Computed values

| Compound | Symmetry | System | Theory | Remark | Harmonic average of the effective mass of holes over crystal directions [m_0] |
|---|---|---|---|---|---|
| hexagonal mercuric oxide | - | - | vdW-DF-C09 | doubtful | 1.062 |
| orthorhombic MgHgZn3Te5 | Imm2 | - | WC | - | 0.211 |
| In2Sc3GaN6 | Pm | - | LAK | - | 0.506 |
| monoclinic La2YCu3O6 | C2/m | +1.5% isotropic strain within the (001) plane | DFT-PBEsol | doubtful | 1.858 |